HSE gives LaPtGe2Al (space group I4mm) a bulk modulus of 106 GPa.
GGA-PBEsol gives hexagonal Ir2NiTi3Zn3 (space group P-62m) a bulk modulus of 176 GPa.